{"compound": "Ga1 Ir1 Mg1 Ni1", "space_group": "#216", "method": "MACE-MPA-0 (machine-learned potential)", "K_0 [GPa]": 152}
{"compound": "(110) Cu1 Hf1 Mg1 Zn1 surface", "space_group": "#216", "system": "thickness t = 6.7 Å", "method": "hybrid DFT (HSE06)", "vacuum work function [eV]": 4.32}
{"compound": "(010) Al1 Cu1 Se1 Te1 surface", "space_group": "#9", "system": "thickness t = 8.2 Å", "method": "DFT (PBEsol)", "theoretical E_gap [eV]": 1.00}
{"compound": "antiperovskite Yb3SnO", "system": "substitutional Bi on the Sn site (Bi_Sn), 1/8 substitution", "method": "BEEF-vdW", "remark": "doubtful", "electronic density of states near the Fermi level (within about 0.4 eV) [states/eV per atom]": 0.080}